Calculated properties

At the HSEsol level, Zn substituting for Hg (site 2 of 4) in Cd3Hg4STe6 (P1) (1 in 8) shows a computed largest gap near EF of 0.705 eV and a computed gap between the highest occupied and lowest unoccupied levels of 0.705 eV.

At the DFT-HSE06 level, V_Ag[0] in wurtz-stannite GaCd2AgSe4 (32-atom supercell, referenced to the pure elements) (remark: doubtful: it includes the strain energy of another functional's geometry) shows a formation enthalpy of 1.79 eV.

At the DFT-r2SCAN level, Mg_Ta in trirutile Ta2NiO6 (site fraction 1/8) shows a net spin magnetic moment per cell of 5 Bohr magnetons and a largest atomic spin magnetic moment of 1.425 Bohr magnetons.

At the DFT-r2SCAN level, Fe_Ru in tetragonal Ru2MoTi3 (P4/mmm) (site fraction 1/8) shows an energy of substitution of 1.45 eV.

At the DFT-r2SCAN level, V_Ta[0] (14-fold site) in cubic IrTa7 (Pm-3) (Ta-rich environment, 32 atoms per supercell) shows a formation enthalpy of 3.58 eV.

At the vdW-DF2 level, a (110) film of AgIn5 (about 9 Å thick, with Cd for the outermost In) (remark: doubtful) shows a density of electronic states g(E) within roughly 0.2 eV on either side of the Fermi level of 0.360 states/eV per atom.

According to TASK, the tetragonal CuPd2Fe(100) surface (I4/mmm) (film 3.9 angstroms in thickness) has a density of electronic states g(E) within roughly 0.2 eV on either side of the Fermi level of 0.548 states/eV per atom, a spin polarization ratio near the Fermi energy of -46.92 % and a largest atomic spin magnetic moment of 3.607 Bohr magnetons.

In the lab, Li (Im-3m) shows a work function of 2.93 eV (polycrystal, field emission). According to DFT-PBEsol, the (0001) surface of 9R Li (R-3m) (7.4 Å film) has a vacuum work function of 3.44 eV.

At the PET-OMat-S (machine-learned potential) level, V_Cd[0] (next to 4 Se) in rhombohedral Cd3MgS2Se2 (R3m) (32-atom supercell, referenced to the pure elements) shows a formation enthalpy of 3.10 eV.

According to DFT-HSE06, the (100) surface of Rb2UO4 (I4/mmm) (6.5 Å film) has a surface formation energy of 0.55 J/m².

According to PBEsol+D3(BJ), a neutral Cs-on-Rb antisite in CsRbHgTe (F-43m) (32-atom cell) has a computed largest gap near EF of 1.821 eV and a computed gap between the highest occupied and lowest unoccupied levels of 1.821 eV.

According to DFT-r2SCAN, Hf3TaO (R-3m) has a density of electronic states g(E) within roughly 0.4 eV on either side of the Fermi level of 0.523 states/eV per atom.

According to DFT-r2SCAN, the (111) surface of Co (Fm-3m) (10.0 Å film) has a net spin moment of 1.84 μB/atom.

According to DFT-HSE06, H_i[0] in monoclinic RuLa2Ca (C2/m) (supercell of 24 atoms) has a density of electronic states g(E) within roughly 0.4 eV on either side of the Fermi level of 0.589 states/eV per atom.

According to MACE-MPA-0 (machine-learned potential), the L12 Ir3V(311) surface (film 3.4 angstroms in thickness) has a surface formation energy of 2.90 J/m².

According to r²SCAN+SOC, V_S[0] (next to 1 Mo and 2 Ta) in orthorhombic MoTaS2Se2 (Pmc21) (24-atom supercell, referenced to the pure elements) (remark: doubtful: it includes the strain energy of another functional's geometry) has a formation enthalpy of 3.11 eV.